crystal & symmetry & system & functional & remark & result \\
\hline
Rh (rhodium metal) & Fm-3m & Ag impurity on the (111) surface, unreconstructed stepped (332) surface, 12.3 Å wide terraces, close-packed B steps with triangular microfacets, decorated with one Ag adatom every 8.0 Å along the edge & GGA-PBEsol & converged only to about 0.04 eV & ΔΦ relative to the clean surface -0.08 eV \\
initially bare Cu2O(111) surface at HCl coverage of 7.3 nm⁻² & - & A = 1.24 nm² per surface cell & r²SCAN+rVV10 & a rebuilt layer, which a real surface needn't reach & mean Bader charge on the unmodified surface, lifted O bonded to 3 added H -1.08 e; average Bader charge after modification on lifted surface O bonded to 3 added H -1.21 e \\
bare Mo(110) & - & band of the antisymmetric C-H stretch of CH3 bonded to Mo and Si (2 modes per cell) at the reacting site after the step SiHMe3 → SiMe3* + H*, 1.1 nm² cell & rev-vdW-DF2 & the product may have lower forms & mean internuclear distance r of the bonds taking part in the stretch 1.103 angstrom \\
the reaction Co(acac)* + H* → Co* + Hacac* on Co/Si-terminated CoSi2(110) & - & Hacac: acetylacetone (enol), acac: acetylacetonate & r²SCAN+rVV10//rev-vdW-DF2 & this method puts whole depositions too far uphill & energy change of the surface reaction, each species adsorbed on its own -0.23 eV \\
surface-bound AlF on the (100) facet of iridium & - & lateral cell area: 1.19 nm² & optB88-vdW//rev-vdW-DF2 & not checked against measurements & coverage-averaged adsorption energy at 0.8/nm², per adsorbate, negative when stable -3.94 eV; coverage-averaged adsorption energy at 3.4/nm², per adsorbate, negative when stable -4.13 eV; coverage-averaged adsorption energy at 6.7/nm², per adsorbate, negative when stable -4.14 eV; coverage-averaged adsorption energy at 8.4/nm², per adsorbate, negative when stable -4.06 eV; coverage-averaged adsorption energy at 10.1/nm², per adsorbate, negative when stable -3.96 eV; coverage-averaged adsorption energy at 11.8/nm², per adsorbate, negative when stable -3.80 eV \\
reaction Si3H8* + Cl* → SiH3SiH2SiH2* + HCl* on Si-terminated PtSi(011) (axes b < a < c) precovered with 6.3 Cl per nm² & - & lateral cell area: 1.58 nm² & harmonic transition-state theory on RPBE//rev-vdW-DF2 & - & log10 of the backward rate constant in site⁻¹ s⁻¹ at 300 °C and unit coverages -6.9 \\
α-quartz silica & P3_221 & hydrogen-phosphorus pair (H_i–P_Si), M_tot = 1 μ_B at q = +1, M_tot = 0 μ_B at q = 0, metastable state at q = 0 & HISS & it has rearranged away from the named sites; one charge is never the lowest (negative U); one vibration describes it poorly; such values missed their lab check & Huang–Rhys factor S for relaxation in charge state +1 from the geometry of charge state 0 24; effective vibrational quantum ħΩ at charge +1 along the generalized coordinate Q between charge states +1 and 0 75 meV; Huang–Rhys factor S for relaxation in charge state 0 from the geometry of charge state +1 26; effective vibrational quantum ħΩ at charge 0 along the generalized coordinate Q between charge states +1 and 0 79 meV; luminescence band width at 0 K for capture of an electron by the defect with charge +1 0.65 eV; emission FWHM at 0 K for hole capture in charge state 0 0.61 eV \\
In-Ga-Zn oxide (amorphous, 10:1:1 metal atomic ratio) & - & O atom (bonded to 3 In and 1 Zn; 3.85 Å from the defect) at an O vacancy holding one H (charge -1; as H on metal; the missing O was bonded to 4 In; nearest metals In at 2.0 Å, In at 2.0 Å, In at 2.5 Å, In at 2.5 Å and Zn at 3.4 Å) & r²SCAN & such values missed their lab check; a learned potential made the glass; it may ionize in a larger cell; metals trap two of the electrons, and in HSE06 such forms are almost never as stable as charge +1 & C_Q (e²qQ/h) of ¹⁷O 2.25 MHz; EFG asymmetry parameter η 0.70 \\